DFT results

The band of the O-H stretch of hydrogen-bonded OH bonded to two Hf (the higher in wavenumber of 2 such; one mode per cell) at the reacting site after the step O-H* + WF6 → O-WF5* + HF on hydroxylated monoclinic HfO2(-111), with 2.3 terminal OH and 2.3 bridging OH per nm² (1.3 nm² cell) was studied in rev-vdW-DF2 (remark: not checked against measurements; the product may have lower forms), where its infrared intensity per cell for polarization perpendicular to the surface equals 83 km/mol.